Calculations on (2,4-dimethylpentadienyl)(ethylcyclopentadienyl)ruthenium adsorbed on Ru(0001), with a quarter layer of O in hcp hollows (2×2) (molecular adsorption, coverage 0.99 nm⁻²) with rev-vdW-DF2 yield a shortest bond from adsorbate C to surface Ru of 2.34 Å.